| compound | symmetry | case | theory | remark | result |
|---|---|---|---|---|---|
| gaseous Hf(SH) | - | name: (sulfanyl)hafnium | binary-encounter-Bethe (BEB) theory on G0W0 levels//ωB97X-D3(BJ) | not checked against measurements | maximum total electron ionization cross section σ_max 11.4 Å²; electron kinetic energy at the ionisation cross-section peak (E_peak) 50 eV |
| amorphous oxide of In and Ga in the atomic ratio 2:1 | - | O atom (neighbours In at 2.16 Å (which has 5 O), In at 2.18 Å (4 O), In at 2.27 Å (5 O), In at 2.30 Å (6 O); 2.48 Å from the defect) at an O vacancy holding one H (charge +1; as H on metal; the missing O was bonded to 2 In and 1 Ga; nearest metals In at 1.9 Å, Ga at 2.0 Å, In at 2.5 Å, In at 3.4 Å and In at 3.4 Å) | r2SCAN ΔSCF | not checked against measurements; a learned potential made the glass; without the cell's charged background, about 0.2 eV higher per unit of positive charge | core-electron binding energy shift ΔCEBE of O 1s from the O mean in the defect-free film 0.28 eV |
| ZrSi2 | Cmcm | interstitial Zn | r2SCAN | - | partial charge on zinc from Bader analysis -0.40 e; μ(Zn) 0 μB; defect relaxation volume 15.4 Å³; nearest Zn–Si separation 2.31 angstrom; nearest Zn–Zr separation 2.90 angstrom |
| beta-Ga2O3 | C2/m, no. 12 | complex of a Ga vacancy and a F dopant on an O site (V_Ga–F_O), mean bond lengths 1.84 Å to the 4 O neighbours of the Ga site and 1.91 Å to the 3 Ga neighbours of the O site, net magnetization 1 μB at charge -1 and 0 μB at charge -2, metastable configuration of charge -1 | HSE06 | such values missed their lab check | emission bandwidth at 0 K for electron capture by a center of charge -1 0.59 eV |
| hydroxylated (-111) face of monoclinic-phase HfO2 with singly coordinated OH at 2.3 nm⁻² and bridging OH at 2.3 nm⁻² | - | band of the O-H stretch of hydrogen-bonded OH bonded to Hf and In (one mode per cell) at the reacting site after the step O-H* + InMe3 → O-InMe2* + CH4, 1.3 nm² per periodic cell | rev-vdW-DF2 | such values missed their lab check in r2SCAN+rVV10; the product may have lower forms | vibrational frequency in the harmonic approximation 3598 cm⁻¹ |
| ZB GaAs | - | complex of a Si dopant on an As site and Ga on the As site (Si_As–Ga_As), lowest-energy configuration for each charge state | HSE06 | the spin is unsure | lowest eigenvalue of the elastic dipole tensor in charge state +1, with the Fermi level at the VBM (positive for lattice expansion) 0.8 eV; intermediate principal component of the defect elastic dipole in charge state +1, Fermi energy at the valence-band maximum, positive for a defect that expands the host 6.0 eV; P1 in the +1 charge state for EF = Ev (elastic dipole principal values ordered P1 ≥ P2 ≥ P3, positive for dilatation of the crystal) 6.1 eV |
| B_Si + H near the Si4O5N2/Si(001) interface | - | 7.7 Å deep in Si, measured from interface 1 | r2SCAN | one site in one model; one charge is only metastable; the passivant doesn't stay bonded at the defect; the same calculation in HSE06 missed its lab check | -1/-2 trap level above the silicon valence band edge 1.23 eV |
| the reaction Ta(CH3OH)(CH3O)3N* → Ta(CH3O)3N* + CH3OH* on N-terminated ε-TaN(10-11) | - | - | rev-vdW-DF2 | - | TS Ta···O distance (bond cleavage) 3.08 angstrom; transition-state imaginary-mode wavenumber with immobile slab atoms, sign dropped 78 cm⁻¹; net atomic Bader charges summed over the adsorbate in the transition state -0.72 e; E_ZPE(TS) − E_ZPE(IS) -0.08 eV |
| amorphous Ga-Zn oxide (Ga:Zn = 1:5) | - | O atom (neighbours Ga at 1.88 Å (which has 4 O), Zn at 1.99 Å (4 O), Zn at 2.00 Å (4 O), Zn at 2.08 Å (5 O)), defect-free, quenched sample 5 | HSE06 ΔSCF on r2SCAN geometries | not checked against measurements; a learned potential made the glass | core-electron binding energy shift ΔCEBE of O 1s from the O mean in the defect-free film 0.36 eV |
| amorphous In2O3 | - | O atom (bonded to 4 In; 2.72 Å from the defect) at an O vacancy (charge 0; the missing O was bonded to 4 In; nearest metals In at 1.8 Å, In at 1.9 Å, In at 2.2 Å, In at 2.9 Å and In at 3.5 Å) | r2SCAN | such values missed their lab check; a learned potential made the glass; it may ionize in a larger cell | C_Q (e²qQ/h) of ¹⁷O 2.85 MHz; electric-field-gradient (EFG) asymmetry η 0.68 |
| SiF3-N(SiH3)2 + H3O⁺ acid hydrolysis reaction in water (Si–N cleavage, silicon nitride cluster model) | - | 4 added explicit waters, c(etchant) = 1 mol/L, along the associative path | ωB97M-V/SMD//B3LYP-D4 | this method missed its lab check; probably too high, as the hydronium must stay beside the bond | electronic complexation energy (reactant complex minus separated reactants) -24.9 kJ/mol; electronic energy of the first transition state (Si-O bond formation) relative to the separated reactants -17.4 kJ/mol; electronic energy of the first intermediate (adduct) relative to the separated reactants -35.4 kJ/mol; electronic energy of the transition state involving 2 hydrogen transfers (TS2) referenced to the infinitely separated reactants -0.3 kJ/mol; ΔEel(separated reactants → adduct IM2) -48.5 kJ/mol; TS3 electronic energy (Si-N bond breaks, vs. free reactants) -37.6 kJ/mol |
| amorphous oxide of Ga and Zn in the atomic ratio 1:2 | - | Ga atom (with a share of the trapped electrons; neighbours O at 1.91 and 1.93 Å; nearest metal Zn at 2.57 Å; 2.3 Å from the defect) at an O vacancy holding one H (charge -1; as H on metal; the missing O was bonded to 1 Ga and 3 Zn; nearest metals Zn at 1.8 Å, Zn at 1.9 Å, Ga at 2.3 Å, Zn at 2.4 Å and Zn at 3.3 Å) | r2SCAN ΔSCF | not checked against measurements; a learned potential made the glass; metals trap two of the electrons, and in HSE06 such forms are almost never as stable as charge +1; includes a lasting rearrangement of the glass; without the cell's charged background, about 0.2 eV higher per unit of positive charge | core-electron binding energy shift ΔCEBE of Ga 2p from the Ga mean in the defect-free film 0.10 eV |
| amorphous In-Ga-Zn oxide (In:Ga:Zn = 4:1:1) | - | In atom (with a share of the trapped electrons; neighbours O at 2.19, 2.21, 2.24, 2.30 and 2.42 Å; nearest metal In at 2.86 Å; 2.58 Å from the defect) at an O vacancy holding one H (charge -1; as H on metal; the missing O was bonded to 3 In; nearest metals In at 1.4 Å, In at 2.2 Å, In at 2.6 Å, In at 3.6 Å and Ga at 3.8 Å) | r2SCAN | not checked against measurements; a learned potential made the glass; metals trap two of the electrons, and in HSE06 such forms are almost never as stable as charge +1; includes a lasting rearrangement of the glass; without the cell's charged background, about 0.2 eV higher per unit of positive charge; with the core hole its sign may differ | In 1s binding energy shift in the initial-state approximation, relative to the In mean in the pristine film 0.27 eV; initial-state In 1s core-level binding energy shift relative to the same atom in the defect-free structure 0.45 eV |
| bcc W Σ5 (210)[001] symmetrical tilt grain boundary with S impurity | - | Γ = 1/0.90 atoms/nm² | PBEsol | only its sign in r2SCAN was checked against measurements | Rice-Wang change in cleavage work per impurity atom (negative when embrittling), impurity at its minimum-energy site on either cleaved surface -2.46 eV |
| NiSi2 | Fm-3m, no. 225 | Au diffusion via vacancies, on the Si sublattice, in a pair with one Si vacancy | r2SCAN | not checked against measurements; activation energies built on it missed their lab check | migration barrier in all three dimensions 1.42 eV; highest saddle-point energy for solute jumps, relative to the most stable solute–vacancy pair 1.42 eV |
| Al3Ir | P6_3/mmc, no. 194 | free-standing (11-20) nanofilm (thickness 0.85 nm), thickness of 4 atomic planes | PBEsol on rescaled r2SCAN geometries | this method missed its lab check on elements' work functions | work function Φ 4.63 eV |